cubic VPd7 (space group Fm-3m); HSE06 hybrid DFT; bulk modulus 178 GPa